(0001) surface of β-Si₃N₄ with NH₂ and NH coverages of 6.0 and 6.0 nm⁻², Ge atom (bonded to 4 Cl, and to N of the surface) of intact adsorbed GeCl4, θ = 0.67 nm⁻²; r2SCAN+rVV10 (remark: a bond of the surface opens); shortest bond length Ge-Cl: 2.18 Å; longest bond length Ge-Cl: 2.37 Å; bond length Ge-N (to the surface): 1.85 Å; height above the adsorbate-free surface's top heavy atom: 1.8 Å